Compound & System & Functional & Remark & Equilibrium charge state for any Fermi level position in the Si gap [e] \\
\hline
N dangling bond (backed by two Si) with O in place of the N near the interface of Si4O5N2 on Si(001) & a-Si4O5N2 side of interface 2, d = 3.7 Å & r2SCAN meta-GGA & one site in one model; shallow levels aren't counted & 0.00 \\
O dangling bond (backed by one Si) with added CH3 near the interface of SiO2 on Si(001) & a-SiO2 side of interface 1, d = 4.0 Å & HISS & one site in one model; shallow levels aren't counted; a lower structure may be missing & 0.00 \\
an N dangling bond (backed by three Si) with added H near the interface of Si3N4 on Si(111) & 5.1 Å into the amorphous Si3N4 from interface 1 & r2SCAN meta-GGA & one site in one model; shallow levels aren't counted; a lower structure may be missing & 0.00 \\
Si dangling bond (backed by two Si and one O) with added H near the interface of HfO2/nitrided SiO2 on Si(001) & 0.4 Å deep in Si, interface 4, bottom Si(001)/SiO2 interface & r2SCAN meta-GGA & one site in one model; shallow levels aren't counted; a lower structure may be missing & 0.00 \\
Si dangling bond (backed by two Si and one O) with B in place of the Si near the interface of HfO2 on Si(001) & top interface HfO2/Si(001), no. 1, 0.5 Å on the Si side & HISS & one site in one model; shallow levels aren't counted & 0.00 \\
N≡Si3 in place of •Si≡Si3 near the (001) Si/Al2O3 interface & top interface Al2O3/Si(001), no. 1, 0.9 Å on the Si side & r2SCAN meta-GGA & one site in one model; shallow levels aren't counted & 0.00 \\